Computed values

Task: estimate the DFT (r2SCAN) result for trigonal GaIn₅P₃As₃ in No. 156.
Answer: formation energy from the elements -0.4 eV/atom

Task: estimate the DFT (PBE) result for orthorhombic Zr₃Si₃N₈ in No. 44 (cell parameters taken from Ge₃Si₃N₈).
Answer: lowest zone-center optical phonon frequency (negative if imaginary) 55.28 1/cm

Q: What does EAM (force field) give for orthorhombic Fe₃CoPt₃Ni₅ in No. 25?
A: The lowest zone-center optical phonon frequency (negative if imaginary) is 74.17 1/cm.

Task: estimate the DFT (LDA) result for a freestanding sheet of ordered W₀.₅Mo₀.₅Te₂.
Answer: VBM depth below vacuum 5.1 eV

Q: What does DFT (PBE) give for Sn3GeSi2N8 in Pm?
A: The CBM effective mass is 0.23 m_0.

Task: estimate the SevenNet-l3i5 (machine-learned potential) result for monoclinic PtGeNi₂Si₄ in No. 10.
Answer: lowest zone-center optical phonon frequency (negative if imaginary) 34.53 1/cm

Q: What does DFT (PBE) give for tetragonal ordered HfSn₀.₅Si₀.₅O₄ in No. 119 (-3% (001) biaxial strain)?
A: The CBM effective mass is 0.55 m_0.

Task: estimate the DFT (LDA) result for cubic Li₃Ag in No. 225.
Answer: elastic constant C44 23.55 GPa and ν (Hill average) 0.379

Task: estimate the PET-OMAD-S (machine-learned potential) result for tetragonal In₆AlAs₇ in No. 119 (remark: without LO-TO splitting).
Answer: maximum zone-center phonon frequency (no LO-TO splitting) 335 1/cm

Q: What does PET-OMAD-S (machine-learned potential) give for trigonal In₅AlAs₂Sb₄ in No. 156?
A: The modulus of rigidity (Hill average) is 20.95 GPa, the VRH-averaged elastic modulus E is 54.62 GPa, the elastic constant C11 is 76.46 GPa, the elastic constant C12 is 31.02 GPa, the elastic constant C13 is 28.95 GPa and the elastic constant C33 is 85.97 GPa.

Task: estimate the DFT (LDA) result for GaB2N3 in Imm2 (-1.6% biaxial strain in the (001) plane).
Answer: computed min. direct gap 3.225 eV

Q: What does DFT (PBEsol) give for Mn6RuPtC2 in P4/mmm (remark: doubtful)?
A: The mean atomic volume is 11 Å^3/atom.